Relaxed structures from a DFT study of the reaction O-InMe(dmp)* + H2O → O-In(OH)(dmp)* + CH4 (co-reactant's ligand exchange; following O-H* + InMe2(dmp) → O-InMe(dmp)* + CH4; the grafted In is bonded to one O and one OH of the surface; dmp = 3-dimethylaminopropyl) on hydroxylated wurtzite ZnO(0001), with 5.6 bridging OH per nm²

They can include metastable forms and reference structures, such as a clean host or a free molecule. Learned potentials proposed many of the starting structures, and made any amorphous part.

A slab (C6H26InNO54Zn48), relaxed in r2SCAN+rVV10 with the first 54 atoms held:
136
Lattice="11.174 0 0 -5.587 9.677 0 0 0 27.5" pbc="T T F"
H 0.863 1.576 6
H 6.45 1.576 6
H 0.863 4.802 6
H 6.45 4.801 6
H 0.863 8.027 6
H 6.45 8.027 6
O 0.86 1.577 6.964
O 6.447 1.577 6.964
O 3.672 3.197 6.997
O 9.259 3.197 6.997
O 0.86 4.803 6.964
O 6.447 4.803 6.964
O -1.915 6.423 6.997
O 3.672 6.423 6.997
O 0.86 8.028 6.964
O 6.447 8.029 6.964
O -1.915 9.648 6.997
O 3.672 9.649 6.997
Zn 4.475 1.585 7.592
Zn 10.062 1.585 7.592
Zn 1.898 3.19 7.625
Zn 7.486 3.19 7.625
Zn -1.112 4.81 7.592
Zn 4.475 4.81 7.592
Zn -3.689 6.416 7.625
Zn 1.899 6.416 7.625
Zn -1.112 8.036 7.592
Zn 4.475 8.036 7.592
Zn -3.689 9.642 7.625
Zn 1.898 9.642 7.625
O 4.606 1.587 9.586
O 10.193 1.587 9.586
O 1.751 3.179 9.559
O 7.339 3.179 9.559
O -0.981 4.812 9.586
O 4.606 4.812 9.586
O 1.752 6.405 9.559
O 7.339 6.405 9.559
O -0.981 8.038 9.586
O 4.606 8.038 9.586
O -3.836 9.63 9.559
O 1.751 9.63 9.559
Zn 3.638 3.2 10.166
Zn 9.225 3.2 10.166
Zn -1.949 6.425 10.166
Zn 3.638 6.425 10.166
Zn -1.949 9.651 10.166
Zn 3.638 9.651 10.166
Zn 0.864 1.565 10.272
Zn 6.451 1.565 10.272
Zn 0.864 4.791 10.272
Zn 6.451 4.79 10.272
Zn 0.864 8.016 10.272
Zn 6.451 8.016 10.272
O 9.215 -0.001 12.129
O 3.583 3.184 12.133
O 9.166 3.207 12.133
O -2.03 6.423 12.107
O 3.563 6.417 12.141
O -1.972 9.636 12.116
O 0.894 1.549 12.243
O 6.476 1.599 12.221
O 6.445 4.776 12.227
O 0.909 8.036 12.238
O 6.451 8.019 12.214
O 0.888 4.793 12.252
Zn 4.568 1.575 12.695
Zn 10.152 1.622 12.717
Zn -1.049 4.829 12.679
Zn 4.542 4.805 12.706
Zn -1.026 8.009 12.667
Zn 4.546 8.03 12.693
Zn 7.401 0.003 12.9
Zn 1.79 3.164 12.937
Zn 7.338 6.398 12.925
Zn -3.767 9.59 12.92
Zn 7.369 3.194 12.997
Zn 1.768 6.416 12.976
O 4.54 1.554 14.616
O 4.448 4.8 14.636
O -1.065 4.918 14.594
O -1.013 7.943 14.578
O 4.482 8.038 14.618
O -0.992 1.722 14.664
O 7.485 0.072 14.884
O 7.267 6.391 14.889
O -3.695 9.523 14.912
O 1.78 3.106 14.994
O 7.391 3.207 14.996
O 1.714 6.427 15.065
Zn 9.377 0.048 15.301
Zn 3.718 3.147 15.336
Zn -2.014 6.462 15.346
Zn 0.798 1.408 15.405
Zn -1.868 3.319 15.384
Zn 0.69 4.731 15.44
Zn 3.676 6.432 15.362
Zn 0.76 8.19 15.396
Zn -1.775 9.575 15.358
Zn 6.259 1.545 15.632
Zn 6.22 4.79 15.576
Zn 6.235 7.988 15.585
O 10.966 0.023 16.636
O 5.272 3.147 16.71
O 5.247 6.411 16.708
O -0.198 9.482 16.654
O -0.528 3.895 16.88
O -1.567 6.583 17.255
H 10.6 0.039 17.55
H -0.195 3.259 17.519
H -1.189 5.714 17.471
H 2.588 8.033 17.459
H 5.143 3.122 17.662
H 5.148 6.45 17.663
In -0.688 8.271 18.317
H -3.182 9.318 18.374
H 9.058 2.14 18.534
H 1.11 6.304 18.487
H 7.599 0.367 18.57
C 2.496 7.96 18.552
C 1.18 7.296 18.947
H 3.339 7.336 18.877
N 9.604 0.199 19.122
C 2.645 9.356 19.142
C -2.452 9.19 19.179
C 9.6 1.639 19.34
H -0.546 2.007 19.353
H 3.356 0.489 19.613
H -2.892 8.552 19.946
H 1.161 7.139 20.03
H 4.879 8.156 19.97
C 4.85 9.232 20.132
H -5.302 9.608 20.057
H 2.264 9.357 20.18
H 9.131 1.914 20.299
H 4.473 9.421 21.151

A slab (C6H26InNO54Zn48), relaxed in r2SCAN+rVV10 with the first 54 atoms held:
136
Lattice="11.174 0 0 -5.587 9.677 0 0 0 27.5" pbc="T T F"
H 0.863 1.576 6
H 6.45 1.576 6
H 0.863 4.802 6
H 6.45 4.801 6
H 0.863 8.027 6
H 6.45 8.027 6
O 0.86 1.577 6.964
O 6.447 1.577 6.964
O 3.672 3.197 6.997
O 9.259 3.197 6.997
O 0.86 4.803 6.964
O 6.447 4.803 6.964
O -1.915 6.423 6.997
O 3.672 6.423 6.997
O 0.86 8.028 6.964
O 6.447 8.029 6.964
O -1.915 9.648 6.997
O 3.672 9.649 6.997
Zn 4.475 1.585 7.592
Zn 10.062 1.585 7.592
Zn 1.898 3.19 7.625
Zn 7.486 3.19 7.625
Zn -1.112 4.81 7.592
Zn 4.475 4.81 7.592
Zn -3.689 6.416 7.625
Zn 1.899 6.416 7.625
Zn -1.112 8.036 7.592
Zn 4.475 8.036 7.592
Zn -3.689 9.642 7.625
Zn 1.898 9.642 7.625
O 4.606 1.587 9.586
O 10.193 1.587 9.586
O 1.751 3.179 9.559
O 7.339 3.179 9.559
O -0.981 4.812 9.586
O 4.606 4.812 9.586
O 1.752 6.405 9.559
O 7.339 6.405 9.559
O -0.981 8.038 9.586
O 4.606 8.038 9.586
O -3.836 9.63 9.559
O 1.751 9.63 9.559
Zn 3.638 3.2 10.166
Zn 9.225 3.2 10.166
Zn -1.949 6.425 10.166
Zn 3.638 6.425 10.166
Zn -1.949 9.651 10.166
Zn 3.638 9.651 10.166
Zn 0.864 1.565 10.272
Zn 6.451 1.565 10.272
Zn 0.864 4.791 10.272
Zn 6.451 4.79 10.272
Zn 0.864 8.016 10.272
Zn 6.451 8.016 10.272
O 3.587 3.189 12.129
O 9.166 3.202 12.136
O -2.029 6.418 12.106
O 3.566 6.426 12.146
O -1.968 9.636 12.112
O 3.624 9.674 12.13
O 0.887 1.55 12.243
O 6.482 1.598 12.221
O 6.448 4.772 12.229
O 0.91 8.039 12.238
O 6.443 8.01 12.216
O 0.886 4.8 12.251
Zn 4.573 1.577 12.684
Zn 10.144 1.615 12.731
Zn -1.051 4.824 12.684
Zn 4.545 4.812 12.703
Zn -1.024 8.005 12.662
Zn 4.541 8.04 12.717
Zn 7.403 0.002 12.914
Zn 1.79 3.167 12.92
Zn 7.341 6.393 12.924
Zn -3.768 9.586 12.895
Zn 7.372 3.191 13.007
Zn 1.769 6.421 12.976
O 4.54 1.558 14.602
O 4.45 4.815 14.633
O -1.066 4.894 14.6
O -1.023 7.928 14.569
O 4.479 8.07 14.647
O 10.179 1.702 14.681
O 7.474 0.065 14.899
O 7.277 6.382 14.892
O -3.696 9.514 14.88
O 1.788 3.107 14.968
O 7.39 3.204 15.01
O 1.716 6.433 15.066
Zn 3.72 3.153 15.318
Zn -1.786 9.574 15.335
Zn 9.355 0.064 15.379
Zn 0.818 1.41 15.361
Zn -1.862 3.3 15.409
Zn 0.704 4.734 15.427
Zn -2.004 6.442 15.35
Zn 3.677 6.446 15.367
Zn 0.738 8.187 15.407
Zn 6.249 1.537 15.629
Zn 6.217 4.787 15.577
Zn 6.251 7.978 15.565
O 11.027 0.024 16.638
O -0.252 9.483 16.637
O 5.244 3.147 16.709
O 5.249 6.415 16.714
O -0.462 3.876 16.876
O -1.487 6.543 17.244
H -0.09 3.22 17.473
H -1.08 5.687 17.459
H 2.364 8.576 17.527
H 10.886 0.11 17.585
H 5.079 3.132 17.656
H 5.157 6.446 17.67
H 7.359 2.834 17.949
H -3.376 9.133 18.033
In -0.812 8.309 18.316
H 6.688 0.722 18.466
H 8.951 3.409 18.458
N 8.656 1.338 18.642
C 2.266 8.627 18.622
C 8.15 2.706 18.69
H 1.308 6.684 18.757
C -2.725 9.137 18.913
C 7.59 0.402 18.997
H 3.233 8.298 19.027
C 1.144 7.709 19.104
H -0.583 1.88 19.249
H 2.965 0.488 19.264
H 10.163 0.19 19.565
C 9.781 1.212 19.555
H 7.741 2.959 19.686
H -3.198 8.541 19.695
H 7.37 0.464 20.083
H 1.128 7.675 20.197
H 9.504 1.474 20.592

A slab (C6H26InNO54Zn48), relaxed in r2SCAN+rVV10 with the first 54 atoms held:
136
Lattice="11.174 0 0 -5.587 9.677 0 0 0 27.5" pbc="T T F"
H 0.863 1.576 6
H 6.45 1.576 6
H 0.863 4.802 6
H 6.45 4.801 6
H 0.863 8.027 6
H 6.45 8.027 6
O 0.86 1.577 6.964
O 6.447 1.577 6.964
O 3.672 3.197 6.997
O 9.259 3.197 6.997
O 0.86 4.803 6.964
O 6.447 4.803 6.964
O -1.915 6.423 6.997
O 3.672 6.423 6.997
O 0.86 8.028 6.964
O 6.447 8.029 6.964
O -1.915 9.648 6.997
O 3.672 9.649 6.997
Zn 4.475 1.585 7.592
Zn 10.062 1.585 7.592
Zn 1.898 3.19 7.625
Zn 7.486 3.19 7.625
Zn -1.112 4.81 7.592
Zn 4.475 4.81 7.592
Zn -3.689 6.416 7.625
Zn 1.899 6.416 7.625
Zn -1.112 8.036 7.592
Zn 4.475 8.036 7.592
Zn -3.689 9.642 7.625
Zn 1.898 9.642 7.625
O 4.606 1.587 9.586
O 10.193 1.587 9.586
O 1.751 3.179 9.559
O 7.339 3.179 9.559
O -0.981 4.812 9.586
O 4.606 4.812 9.586
O 1.752 6.405 9.559
O 7.339 6.405 9.559
O -0.981 8.038 9.586
O 4.606 8.038 9.586
O -3.836 9.63 9.559
O 1.751 9.63 9.559
Zn 3.638 3.2 10.166
Zn 9.225 3.2 10.166
Zn -1.949 6.425 10.166
Zn 3.638 6.425 10.166
Zn -1.949 9.651 10.166
Zn 3.638 9.651 10.166
Zn 0.864 1.565 10.272
Zn 6.451 1.565 10.272
Zn 0.864 4.791 10.272
Zn 6.451 4.79 10.272
Zn 0.864 8.016 10.272
Zn 6.451 8.016 10.272
O 9.219 0 12.128
O 3.583 3.191 12.131
O 9.165 3.208 12.137
O -2.028 6.42 12.105
O 3.563 6.427 12.14
O -1.973 9.64 12.115
O 0.895 1.55 12.245
O 6.472 1.597 12.22
O 6.45 4.773 12.228
O 0.905 8.032 12.233
O 6.456 8.011 12.218
O 0.881 4.795 12.251
Zn 4.565 1.58 12.698
Zn 10.151 1.624 12.718
Zn -1.053 4.83 12.697
Zn 4.545 4.813 12.698
Zn -1.029 8.009 12.664
Zn 4.55 8.034 12.695
Zn 1.789 3.171 12.931
Zn 7.349 6.39 12.934
Zn -3.766 9.589 12.914
Zn 1.812 9.674 12.888
Zn 7.368 3.188 13.003
Zn 1.767 6.414 12.975
O 4.52 1.573 14.619
O 4.45 4.83 14.624
O -1.079 4.913 14.612
O -1.025 7.948 14.569
O 4.501 8.062 14.626
O -0.99 1.714 14.67
O 7.486 0.054 14.865
O 7.286 6.371 14.9
O -3.702 9.521 14.911
O 1.777 3.122 14.984
O 7.378 3.182 15.007
O 1.714 6.425 15.052
Zn 9.368 0.055 15.294
Zn 3.712 3.178 15.329
Zn 0.811 1.425 15.383
Zn -1.88 3.31 15.405
Zn -1.995 6.471 15.395
Zn 3.673 6.454 15.364
Zn 0.748 8.183 15.385
Zn -1.779 9.577 15.366
Zn 0.676 4.733 15.457
Zn 6.245 1.532 15.619
Zn 6.213 4.789 15.578
Zn 6.26 7.975 15.561
O -0.192 9.522 16.619
O 10.97 0.06 16.663
O 5.235 3.215 16.715
O 5.241 6.453 16.708
O -0.54 3.861 16.881
O -1.492 6.69 17.269
H 8.038 0.675 17.546
H -0.216 3.248 17.548
H -1.181 5.813 17.54
H 10.898 0.074 17.622
H 5.054 3.275 17.657
H 1.481 6.457 17.709
H 5.126 6.506 17.661
H 3.022 8.333 17.857
H 6.996 1.984 18.112
C 7.729 1.239 18.429
In -0.389 8.341 18.362
C 1.409 7.091 18.6
H 8.611 1.768 18.833
C 2.684 7.897 18.808
H -2.955 8.902 18.964
H 3.517 7.266 19.15
N 7.133 0.346 19.411
H 1.245 6.417 19.448
H 3.624 0.607 19.474
C -2.036 9.195 19.477
C 2.506 9.004 19.843
H 3.475 9.474 20.094
H 5.9 1.844 20.187
C 6.626 1.111 20.541
H -2.095 8.85 20.51
H 2.119 8.556 20.763
H 7.428 1.647 21.075
H 6.123 0.443 21.241

A slab (C6H26InNO54Zn48), relaxed in r2SCAN+rVV10 with the first 54 atoms held:
136
Lattice="11.174 0 0 -5.587 9.677 0 0 0 27.5" pbc="T T F"
H 0.863 1.576 6
H 6.45 1.576 6
H 0.863 4.802 6
H 6.45 4.802 6
H 0.863 8.027 6
H 6.45 8.027 6
O 0.86 1.577 6.964
O 6.447 1.577 6.964
O 3.672 3.197 6.997
O 9.259 3.197 6.997
O 0.86 4.803 6.964
O 6.447 4.803 6.964
O -1.915 6.423 6.997
O 3.672 6.423 6.997
O 0.86 8.028 6.964
O 6.447 8.029 6.964
O -1.915 9.648 6.997
O 3.672 9.648 6.997
Zn 4.475 1.585 7.592
Zn 10.062 1.585 7.592
Zn 1.898 3.19 7.626
Zn 7.486 3.19 7.626
Zn -1.112 4.81 7.592
Zn 4.475 4.81 7.592
Zn -3.688 6.416 7.626
Zn 1.898 6.416 7.626
Zn -1.112 8.036 7.592
Zn 4.475 8.036 7.592
Zn -3.688 9.642 7.626
Zn 1.898 9.642 7.626
O 4.606 1.587 9.586
O 10.193 1.587 9.586
O 1.752 3.179 9.559
O 7.339 3.179 9.559
O -0.981 4.812 9.586
O 4.606 4.812 9.586
O 1.752 6.405 9.559
O 7.339 6.405 9.559
O -0.981 8.038 9.586
O 4.606 8.038 9.586
O -3.836 9.63 9.559
O 1.752 9.63 9.559
Zn 3.638 3.2 10.166
Zn 9.225 3.2 10.166
Zn -1.949 6.425 10.166
Zn 3.638 6.425 10.166
Zn -1.949 9.651 10.166
Zn 3.638 9.651 10.166
Zn 0.864 1.565 10.272
Zn 6.451 1.565 10.272
Zn 0.864 4.791 10.272
Zn 6.451 4.79 10.272
Zn 0.864 8.016 10.272
Zn 6.451 8.016 10.272
O 3.598 3.185 12.123
O 9.175 3.22 12.146
O -2.021 6.412 12.115
O 3.565 6.421 12.141
O -1.987 9.631 12.121
O 3.626 9.666 12.122
O 0.898 1.548 12.225
O 6.476 1.596 12.219
O 6.45 4.771 12.224
O 0.901 8.031 12.236
O 6.461 8.031 12.22
O 0.87 4.799 12.26
Zn 4.565 1.565 12.69
Zn 10.16 1.613 12.689
Zn -1.053 4.836 12.744
Zn 4.546 4.808 12.698
Zn -1.034 8.011 12.675
Zn 4.555 8.03 12.691
Zn 1.797 3.159 12.903
Zn 7.339 6.399 12.911
Zn 1.812 9.673 12.887
Zn 7.371 3.188 12.992
Zn 1.769 6.416 12.973
Zn -3.778 9.615 12.962
O 4.534 1.537 14.608
O 10.179 1.675 14.622
O 4.46 4.811 14.626
O -1.016 7.93 14.587
O 4.504 8.042 14.621
O -1.075 4.922 14.694
O 7.484 0.051 14.867
O 1.82 3.117 14.912
O 7.252 6.374 14.871
O 7.39 3.183 15.001
O -3.732 9.58 14.956
O 1.723 6.421 15.059
Zn 9.371 0.036 15.281
Zn 3.73 3.145 15.308
Zn -1.866 3.255 15.365
Zn 0.732 4.692 15.415
Zn 3.693 6.436 15.357
Zn -2.035 6.477 15.389
Zn 0.754 8.19 15.382
Zn -1.805 9.559 15.382
Zn 0.749 1.519 15.538
Zn 6.246 1.528 15.616
Zn 6.22 4.781 15.561
Zn 6.267 8.005 15.554
O -0.192 9.526 16.625
O 10.921 0.021 16.677
O 5.257 3.176 16.706
O -0.258 3.355 16.711
O 5.271 6.436 16.724
O -2.065 7.124 17.248
H 7.967 0.406 17.531
H 10.801 0.097 17.627
H 5.073 3.187 17.649
H -0.361 3.553 17.647
H 0.807 6.257 17.614
H 2.605 7.932 17.622
H 5.101 6.479 17.669
H -2.908 6.963 17.682
H 7.096 1.759 18.25
In -0.608 8.455 18.38
C 7.773 0.93 18.469
C 0.921 6.886 18.504
C 2.319 7.484 18.585
H 8.725 1.342 18.849
H 3.084 6.721 18.788
H -3.033 9.399 19.147
N 7.154 0.026 19.427
H 0.731 6.24 19.368
H 3.774 0.946 19.522
C -2.041 9.556 19.577
C 2.422 8.539 19.684
H 3.469 8.857 19.832
H 6.188 1.583 20.431
H 2.087 8.088 20.624
H -2.065 9.26 20.626
C 6.839 0.738 20.658
H 7.742 1.118 21.162
H 6.309 0.074 21.342

A slab (C6H26InNO54Zn48), relaxed in r2SCAN+rVV10 with the first 54 atoms held:
136
Lattice="11.174 0 0 -5.587 9.677 0 0 0 30" pbc="T T F"
H 0.863 1.576 6
H 6.45 1.576 6
H 0.863 4.802 6
H 6.45 4.801 6
H 0.863 8.027 6
H 6.45 8.027 6
O 0.86 1.577 6.964
O 6.447 1.577 6.964
O 3.672 3.197 6.997
O 9.259 3.197 6.997
O 0.86 4.803 6.964
O 6.447 4.803 6.964
O -1.915 6.423 6.997
O 3.672 6.423 6.997
O 0.86 8.028 6.964
O 6.447 8.029 6.964
O -1.915 9.648 6.997
O 3.672 9.649 6.997
Zn 4.475 1.585 7.592
Zn 10.062 1.585 7.592
Zn 1.898 3.19 7.625
Zn 7.486 3.19 7.625
Zn -1.112 4.81 7.592
Zn 4.475 4.81 7.592
Zn -3.689 6.416 7.625
Zn 1.899 6.416 7.625
Zn -1.112 8.036 7.592
Zn 4.475 8.036 7.592
Zn -3.689 9.642 7.625
Zn 1.898 9.642 7.625
O 4.606 1.587 9.586
O 10.193 1.587 9.586
O 1.751 3.179 9.559
O 7.339 3.179 9.559
O -0.981 4.812 9.586
O 4.606 4.812 9.586
O 1.752 6.405 9.559
O 7.339 6.405 9.559
O -0.981 8.038 9.586
O 4.606 8.038 9.586
O -3.836 9.63 9.559
O 1.751 9.63 9.559
Zn 3.638 3.2 10.166
Zn 9.225 3.2 10.166
Zn -1.949 6.425 10.166
Zn 3.638 6.425 10.166
Zn -1.949 9.651 10.166
Zn 3.638 9.651 10.166
Zn 0.864 1.565 10.272
Zn 6.451 1.565 10.272
Zn 0.864 4.791 10.272
Zn 6.451 4.79 10.272
Zn 0.864 8.016 10.272
Zn 6.451 8.016 10.272
O 3.583 3.184 12.133
O 9.166 3.207 12.133
O -2.03 6.423 12.106
O 3.563 6.417 12.141
O -1.973 9.636 12.116
O 3.628 9.676 12.129
O 0.895 1.548 12.243
O 6.476 1.599 12.22
O 6.445 4.776 12.227
O 0.909 8.036 12.237
O 6.451 8.019 12.214
O 0.888 4.793 12.252
Zn 4.568 1.575 12.695
Zn 10.152 1.622 12.717
Zn -1.049 4.829 12.679
Zn 4.541 4.805 12.707
Zn -1.026 8.009 12.667
Zn 4.546 8.03 12.693
Zn 7.401 0.003 12.9
Zn 1.789 3.163 12.938
Zn 7.337 6.397 12.925
Zn -3.767 9.59 12.921
Zn 7.369 3.194 12.996
Zn 1.768 6.416 12.977
O 4.54 1.553 14.616
O 4.449 4.799 14.636
O -1.065 4.918 14.594
O -1.013 7.943 14.578
O 4.482 8.038 14.618
O -0.991 1.722 14.664
O 7.484 0.071 14.885
O 7.267 6.391 14.888
O -3.695 9.522 14.913
O 1.78 3.105 14.993
O 7.391 3.207 14.995
O 1.714 6.427 15.065
Zn 9.376 0.048 15.302
Zn 3.718 3.146 15.337
Zn -2.015 6.461 15.345
Zn 0.797 1.408 15.407
Zn -1.868 3.319 15.384
Zn 0.691 4.73 15.439
Zn 3.677 6.432 15.363
Zn 0.76 8.19 15.397
Zn -1.775 9.574 15.359
Zn 6.259 1.546 15.633
Zn 6.221 4.79 15.578
Zn 6.236 7.988 15.586
O 10.965 0.024 16.637
O 5.275 3.146 16.71
O 5.249 6.411 16.708
O -0.2 9.482 16.654
O -0.529 3.895 16.878
O -1.57 6.581 17.254
H 2.592 8.037 17.449
H -0.198 3.26 17.521
H -1.19 5.712 17.469
H 10.598 0.044 17.551
H 5.149 3.119 17.662
H 5.15 6.451 17.663
In -0.689 8.269 18.315
H -3.196 9.283 18.364
H 9.046 2.147 18.513
H 1.116 6.304 18.47
C 2.496 7.965 18.543
H 7.591 0.37 18.551
C 1.183 7.294 18.935
H 3.342 7.347 18.872
N 9.594 0.211 19.116
C 2.636 9.363 19.129
C -2.458 9.187 19.167
C 9.582 1.653 19.327
H -0.566 2.025 19.349
H 3.341 0.502 19.569
H 1.166 7.131 20.017
H 4.864 8.175 19.983
H -2.886 8.568 19.956
C 4.836 9.253 20.135
H -5.316 9.627 20.061
H 2.248 9.367 20.165
H 9.102 1.93 20.28
H 4.455 9.451 21.151

A slab (C6H28InNO55Zn48), relaxed in r2SCAN+rVV10 with the first 54 atoms held:
139
Lattice="11.174 0 0 -5.587 9.677 0 0 0 30" pbc="T T F"
H 0.863 1.576 6
H 6.45 1.576 6
H 0.863 4.802 6
H 6.45 4.801 6
H 0.863 8.027 6
H 6.45 8.027 6
O 0.86 1.577 6.964
O 6.447 1.577 6.964
O 3.672 3.197 6.997
O 9.259 3.197 6.997
O 0.86 4.803 6.964
O 6.447 4.803 6.964
O -1.915 6.423 6.997
O 3.672 6.423 6.997
O 0.86 8.028 6.964
O 6.447 8.029 6.964
O -1.915 9.648 6.997
O 3.672 9.649 6.997
Zn 4.475 1.585 7.592
Zn 10.062 1.585 7.592
Zn 1.898 3.19 7.625
Zn 7.486 3.19 7.625
Zn -1.112 4.81 7.592
Zn 4.475 4.81 7.592
Zn -3.689 6.416 7.625
Zn 1.899 6.416 7.625
Zn -1.112 8.036 7.592
Zn 4.475 8.036 7.592
Zn -3.689 9.642 7.625
Zn 1.898 9.642 7.625
O 4.606 1.587 9.586
O 10.193 1.587 9.586
O 1.751 3.179 9.559
O 7.339 3.179 9.559
O -0.981 4.812 9.586
O 4.606 4.812 9.586
O 1.752 6.405 9.559
O 7.339 6.405 9.559
O -0.981 8.038 9.586
O 4.606 8.038 9.586
O -3.836 9.63 9.559
O 1.751 9.63 9.559
Zn 3.638 3.2 10.166
Zn 9.225 3.2 10.166
Zn -1.949 6.425 10.166
Zn 3.638 6.425 10.166
Zn -1.949 9.651 10.166
Zn 3.638 9.651 10.166
Zn 0.864 1.565 10.272
Zn 6.451 1.565 10.272
Zn 0.864 4.791 10.272
Zn 6.451 4.79 10.272
Zn 0.864 8.016 10.272
Zn 6.451 8.016 10.272
O 3.617 3.2 12.097
O -2.039 6.415 12.098
O -1.977 9.652 12.118
O 0.873 1.556 12.233
O 6.46 1.584 12.21
O 9.249 3.133 12.157
O 6.429 4.729 12.224
O 0.872 4.879 12.198
O 3.618 6.445 12.187
O 6.424 8.019 12.25
O 0.887 8.05 12.226
O 3.654 9.659 12.185
Zn -1.042 4.82 12.643
Zn 4.555 1.599 12.727
Zn -1.04 8.015 12.656
Zn 1.791 3.224 12.781
Zn 4.524 4.789 12.79
Zn 7.321 6.362 12.85
Zn 10.193 1.556 12.893
Zn 7.421 3.154 12.918
Zn 4.542 8.044 12.876
Zn -3.776 9.621 12.892
Zn 1.81 9.676 12.883
Zn 1.794 6.453 12.958
O 4.504 1.599 14.643
O -1.079 4.909 14.557
O -1.111 7.939 14.565
O 1.756 3.347 14.687
O 4.452 4.732 14.728
O 7.223 6.249 14.821
O 7.395 0.066 14.855
O -0.856 1.553 14.931
O 7.539 3.111 14.894
O 4.543 8.086 14.89
O -3.743 9.578 14.894
O 1.736 6.536 14.994
Zn -1.716 3.274 15.342
Zn -2.046 6.415 15.29
Zn 1.065 1.66 15.44
Zn 6.293 4.583 15.39
Zn 0.737 4.867 15.362
Zn 6.438 7.971 15.399
Zn 0.668 8.2 15.391
Zn -1.823 9.612 15.374
Zn 6.255 1.561 15.545
Zn 3.587 3.102 15.546
Zn 3.676 6.38 15.496
Zn 9.21 0.022 15.554
O 5.526 3.133 16.727
O -0.332 9.405 16.673
O 2.32 2.183 16.909
O -0.313 4.086 16.873
O 4.597 6.145 17.213
H 2.108 7.618 17.191
O -1.853 6.543 17.27
H 7.994 2.157 17.442
H 0.269 3.557 17.433
H 5.915 6.825 17.42
O 6.71 7.484 17.357
H 4.559 5.226 17.495
H -1.369 5.721 17.476
H -3.623 6.987 17.454
H 2.672 1.559 17.552
H 9.766 2.308 17.55
N 9.036 0.333 17.7
H 5.57 3.057 17.684
H -0.03 0.381 17.793
C 8.896 1.779 17.932
H 6.985 0.16 18.009
H 4.829 8.499 18.207
C 2.188 7.868 18.26
In -0.903 8.246 18.346
C 4.721 9.573 18.303
C 2.306 9.368 18.401
H -3.364 9.408 18.546
H 3.1 7.368 18.595
H 0.879 6.255 18.858
H 8.819 1.987 19.007
C 0.969 7.333 19.011
C -2.548 9.313 19.264
H 10.343 0.171 19.366
H 2.389 9.627 19.469
H 3.372 0.626 19.584
H 1.097 7.487 20.087
H -2.937 8.783 20.134

A slab (C6H28InNO55Zn48), relaxed in r2SCAN+rVV10 with the first 54 atoms held:
139
Lattice="11.174 0 0 -5.587 9.677 0 0 0 30" pbc="T T F"
H 0.863 1.576 6
H 6.45 1.576 6
H 0.863 4.802 6
H 6.45 4.801 6
H 0.863 8.027 6
H 6.45 8.027 6
O 0.86 1.577 6.964
O 6.447 1.577 6.964
O 3.672 3.197 6.997
O 9.259 3.197 6.997
O 0.86 4.803 6.964
O 6.447 4.803 6.964
O -1.915 6.423 6.997
O 3.672 6.423 6.997
O 0.86 8.028 6.964
O 6.447 8.029 6.964
O -1.915 9.648 6.997
O 3.672 9.649 6.997
Zn 4.475 1.585 7.592
Zn 10.062 1.585 7.592
Zn 1.898 3.19 7.625
Zn 7.486 3.19 7.625
Zn -1.112 4.81 7.592
Zn 4.475 4.81 7.592
Zn -3.689 6.416 7.625
Zn 1.899 6.416 7.625
Zn -1.112 8.036 7.592
Zn 4.475 8.036 7.592
Zn -3.689 9.642 7.625
Zn 1.898 9.642 7.625
O 4.606 1.587 9.586
O 10.193 1.587 9.586
O 1.751 3.179 9.559
O 7.339 3.179 9.559
O -0.981 4.812 9.586
O 4.606 4.812 9.586
O 1.752 6.405 9.559
O 7.339 6.405 9.559
O -0.981 8.038 9.586
O 4.606 8.038 9.586
O -3.836 9.63 9.559
O 1.751 9.63 9.559
Zn 3.638 3.2 10.166
Zn 9.225 3.2 10.166
Zn -1.949 6.425 10.166
Zn 3.638 6.425 10.166
Zn -1.949 9.651 10.166
Zn 3.638 9.651 10.166
Zn 0.864 1.565 10.272
Zn 6.451 1.565 10.272
Zn 0.864 4.791 10.272
Zn 6.451 4.79 10.272
Zn 0.864 8.016 10.272
Zn 6.451 8.016 10.272
O 3.607 3.194 12.114
O -1.992 6.399 12.123
O -1.985 9.622 12.096
O 0.897 1.573 12.231
O 6.446 1.571 12.199
O 9.214 3.171 12.208
O 0.887 4.84 12.234
O 6.443 4.768 12.204
O 3.589 6.477 12.161
O 0.875 8.046 12.233
O 6.421 7.963 12.213
O 3.652 9.673 12.162
Zn 4.539 1.555 12.697
Zn -1.012 4.833 12.742
Zn 4.537 4.83 12.682
Zn -1.049 8.024 12.725
Zn 10.205 1.563 12.821
Zn 4.559 8.06 12.843
Zn -3.792 9.57 12.845
Zn 1.801 3.211 12.878
Zn 7.326 3.168 12.91
Zn 7.366 6.368 12.901
Zn 1.812 9.671 12.878
Zn 1.783 6.452 12.965
O 4.479 1.526 14.606
O 4.461 4.834 14.601
O -1.105 7.981 14.637
O -0.996 4.823 14.714
O 7.437 0.082 14.839
O 4.546 8.149 14.825
O -3.825 9.437 14.761
O -0.841 1.625 14.859
O 7.346 3.129 14.903
O 1.828 3.249 14.861
O 7.357 6.229 14.855
Zn 9.241 3.209 15.04
O 1.755 6.534 15.002
Zn 3.733 3.168 15.291
Zn 1.091 1.499 15.384
Zn -1.947 6.414 15.396
Zn 3.698 6.45 15.393
Zn 0.695 8.22 15.384
Zn 9.265 0.083 15.496
Zn 0.825 4.83 15.537
Zn 6.398 7.83 15.512
Zn -1.92 9.639 15.512
Zn 6.191 1.492 15.599
Zn 6.217 4.72 15.561
O 5.302 3.11 16.674
O 5.231 6.231 16.701
O -0.203 9.477 16.694
O 2.345 1.018 16.915
H 2.5 7.789 17.136
H 8.109 2.336 17.32
O 0.128 4.515 17.297
O -1.576 6.649 17.345
H -1.285 2.592 17.378
O -3.887 8.131 17.39
H -3.555 9.068 17.421
H 2.71 1.648 17.544
H -1.029 5.842 17.53
H -3.134 7.518 17.539
N 9.249 0.576 17.605
H 5.19 3.152 17.628
H 5.269 6.374 17.65
H 0.169 0.808 17.746
C 9.048 2.026 17.788
H 7.216 0.27 17.936
H 0.768 4.355 17.994
H 5.177 8.846 18.044
C 10.547 0.22 18.202
C 2.57 8.05 18.203
C 2.574 9.559 18.33
In -0.549 8.292 18.403
H 3.523 7.636 18.554
H 1.347 6.366 18.789
H 8.991 2.267 18.858
C 1.398 7.442 18.965
H 10.54 0.428 19.281
H 8.227 0.16 19.394
H 3.075 0.307 19.378
C -2.005 9.112 19.792
H 1.539 7.586 20.041
H -2.759 8.361 20.03
H -1.503 9.403 20.716
